| formula | functional | remark | result |
|---|---|---|---|
| SiBr4* → SiBr3* + Br* on the Si-terminated TaSi2(10-12) surface | optB88-vdW//rev-vdW-DF2 | the same calculation in rev-vdW-DF2 missed its lab check | activation barrier relative to the adsorbed reactant 0.37 eV; saddle-point energy with respect to the gaseous reactant -0.27 eV |
| the reaction CH3C(O)CCCH2* → CH3CCCCH2* + O* on Ru/Si-terminated CsCl-type RuSi(110) | optB88-vdW//rev-vdW-DF2 | the same calculation in rev-vdW-DF2 missed its lab check | activation barrier relative to the adsorbed reactant 1.10 eV |
| splitting of chemisorbed AlH(CH3) into adsorbed Al(CH3) and a hydrogen adatom on Al-terminated θ-CuAl2(001) | r²SCAN+rVV10//rev-vdW-DF2 | the same calculation in rev-vdW-DF2 missed its lab check; the surface itself rearranges | activation barrier relative to the adsorbed reactant 0.60 eV |
| OSiO* → SiO* + O* on the Si-terminated CoSi2(111) surface | optB88-vdW//rev-vdW-DF2 | the same calculation in rev-vdW-DF2 missed its lab check | activation barrier relative to the adsorbed reactant 1.35 eV |